Computed values

HLE17 predicts that a S_Se center in Sb2Se2Te [R-3m, No. 166] (1 in every 14 substituted) has a calculated largest energy gap near the Fermi level of 0.758 eV and a calculated energy gap between occupied and unoccupied states of 0.758 eV.